At the r2SCAN+rVV10 level, anatase GeO2 (stress-free, space group I41/amd, the ideal anatase cell's axes a ≤ b) shows a lattice constant a of 3.705 angstrom, a lattice parameter b of 3.705 angstrom, a lattice parameter c of 9.021 angstrom and a Vf.u. of 30.96 Å^3.
At the rev-vdW-DF2//r2SCAN+rVV10 level, the reaction HBr(g) → Br(surface) + 1/2 H2(g) on initially unpassivated molybdenum (110) surface with bromine adsorbed to an areal density of 10.7 atoms/nm² (0.84 nm² cell) (remark: r2SCAN+rVV10 missed its lab check) shows a mean reaction energy between zero coverage and this coverage of -1.57 eV.
At the rev-vdW-DF2 level, AlH2(Me-amd)* → AlH2* + Me-amd* on NiAl(110) (Al/Ni termination) (Me-amd: N,N'-dimethylacetamidinate) shows a d(Al–N) at the transition state for the bond being cleaved of 3.64 angstrom, a rigid-slab imaginary frequency at the first-order saddle point, given as a positive number of 9 cm-1, a Bader charge on the adsorbate in the transition state (net) of -0.28 e and a zero-point energy correction to the forward activation energy of 0.01 eV.
According to ωB97M-V//r2SCAN+rVV10, adsorbed HfCl4 on bare amorphous Al2O3 (coverage 0.90 per nm², reacted: split into HfCl3 (on Al and O) and Cl (on Al), 1 Hf-Cl bond opened) (remark: not checked against measurements; one small patch, and a learned potential made the glass; other products may be lower) has a reactive adsorption energy from the gas (negative if exothermic) of -3.32 eV.
At the optB88-vdW//rev-vdW-DF2 level, the reaction HI* + O* → OH* + I* on Al-terminated Al3Ti(110) (remark: the same calculation in rev-vdW-DF2 missed its lab check; the top lies below the separated reactants or products) shows a reaction barrier referenced to the separately adsorbed reactants of -0.01 eV.
According to harmonic transition-state theory on optB88-vdW//rev-vdW-DF2, *SiHCl → *SiH + *Cl over Ir(111) (remark: the same calculation in rev-vdW-DF2 missed its lab check on barriers) has a lg(k_fwd/s⁻¹) at 200 °C of 11.2, a lg(k_fwd/s⁻¹) at 300 °C of 11.5, a lg(k_fwd/s⁻¹) at 400 °C of 11.7 and a base-10 logarithm of the per-site reverse rate constant in s⁻¹ at 300 °C and unit coverages of 10.3.
At the r2SCAN with a full core hole level, an O atom (neighbours Zn at 1.90 Å (which has 5 O), Zn at 1.92 Å (4 O), In at 2.06 Å (5 O)) in amorphous In-Ga-Zn oxide (In:Ga:Zn = 2:1:2) (defect-free, quenched sample 4, 1 eV broadening, energy scale calibrated to ZnO's measured peak) (remark: not checked against measurements; a learned potential made the glass) shows an O K-edge absorption cross section at the 1st of 3 peaks of 0.86 Mb, an O K-edge XAS intensity at the top of peak 2 of 3 (as a cross section) of 1.13 Mb and an O K-edge XANES peak cross-section (peak 3 of 3) of 0.41 Mb.
According to r2SCAN+rVV10, a C atom (in C2H5; bonded to 2 H and C, and to Ru of the surface) of reacted GaEt3 (split into C4H10Ga (on Ru) and C2H5 (on Ru)) on Ru(0001) surface with a 1/4 ML p(2×2) oxygen adlayer in hcp hollow sites (coverage 0.99 per nm²) (remark: other products may be lower) has a bond length d(C-H) of 1.10 angstrom, a carbon–carbon bond length of 1.52 angstrom, a C(adsorbate)-Ru(surface) bond distance of 2.16 angstrom and a vertical distance above the highest heavy atom of the adsorbate-free surface of 1.0 angstrom.
At the r2SCAN+rVV10 level, 3-hexyne adsorbed on TiN(111), with a full layer of O in the places of the next N (coverage 0.68 per nm², intact) (remark: an idealized termination; a bond of the surface opens) shows an adsorption-induced deformation energy of the surface of 1.47 eV, an adsorbate deformation energy of 0.07 eV, an E_int between the deformed adsorbate and surface of -2.31 eV and a dispersion component of the adsorption energy from the nonlocal correlation functional of -0.35 eV.
According to ωB97M-V/C-PCM//B3LYP-D4, the aqueous cleavage of the P-O bond of PO(OH)2-OSi(OH)3 (a cluster model of phosphosilicate glass) by F⁻ (3 further explicit waters, etchant at 1 mol/L, associative path) (remark: this method missed its lab check) has a Gibbs free energy of the reactant complex relative to the separated reactants at 25 °C of -42.3 kJ mol⁻¹, a ΔG_TS1 referenced to the separate reactants (P–F bond making and H transfer, T = 25 °C) of 68.1 kJ mol⁻¹, a Gibbs energy of the addition intermediate at 25 °C measured from the isolated reactants of 54.8 kJ mol⁻¹, a ΔG(TS2, P–O cleavage + H transfer) vs. separated reactants at 25 °C of 67.7 kJ mol⁻¹ and a Gibbs free energy of the product complex relative to the separated reactants at 25 °C of -37.1 kJ mol⁻¹.
At the ωB97M-V//ωB97X-D3(BJ) level, the gas-phase dissociative electron attachment e⁻ + Zr(SiCl3)Cl3 → Zr(SiCl3)Cl2 + Cl⁻ (remark: not checked against measurements) shows a thermochemical threshold at 0 K of 0.89 eV.
At the DFT-r2SCAN level, InP (F-43m) with Ge on 3.12% of the P sites (6.1×10²⁰ cm⁻³) (periodic array of neutral dopants, at the undoped r2SCAN+rVV10 lattice, no spin-orbit coupling) (remark: the same calculation in HSE06 missed its lab check) shows a calculated band gap change of the undoped host at the same hole concentration in a jellium background of 0.012 eV, an increase in the absorption threshold energy on adding the same number of holes to the undoped host in jellium of 0.336 eV, a hole optical effective mass (undoped host, same hole concentration, jellium background) of 0.515 m₀ and an unscreened plasma frequency ħω_p (undoped host, same hole density, compensating jellium) of 1.28 eV.
At the PBEsol on r2SCAN geometries level, the extrinsic (extra-plane) stacking fault on (111) in cubic SiC (F-43m) shows a potential energy offset for electrons across the fault, cation-face side minus anion-face side of 0.243 eV.
At the transition-state theory on rev-vdW-DF2//r2SCAN+rVV10 level, tetrakis(dimethylamido)hafnium adsorbed on a full inhibitor layer of butylamine (bound by BuNH2 + OH* → C4H10N* + H2O; 4.2 per nm²) on amorphous HfO2 with 6.7 OH per nm² (1.19 nm² cell) (remark: not checked against measurements; one patch of a glass that a learned potential made; with estimated vibrations) shows a log10 of the rate coefficient for molecular desorption in s⁻¹ at 150 °C of 12.8.
At the rev-vdW-DF2 level, N_ad on the (111) face of Al (2.0 N atoms/nm², most stable site) (remark: this method missed its lab check on pure metals) shows an Ead of N with μ_N = E(NH3) − (3/2) E(H2) (gas-phase molecules, negative if exothermic) of -0.47 eV.
According to HSE06 + transition-state theory with r2SCAN prefactors, oxygen vacancy, amorphous InGaZnO4, 270 K/ps cooling (168-atom sample no. 1) (remark: a learned potential made the glass; not checked against measurements; the highest saddle's energy is only estimated; corrected for the glass's own relaxation) has a log D (base 10, D in cm²/s) at 100 °C with EF pinned at the CBM and trapping in the 0 charge state of -22.2, a log D (base 10, D in cm²/s) at 200 °C with EF pinned at the CBM and trapping in the 0 charge state of -17.5, a log D (base 10, D in cm²/s) at 300 °C with EF pinned at the CBM and trapping in the 0 charge state of -14.5 and a log D (base 10, D in cm²/s) at 400 °C with EF pinned at the CBM and trapping in the 0 charge state of -12.4.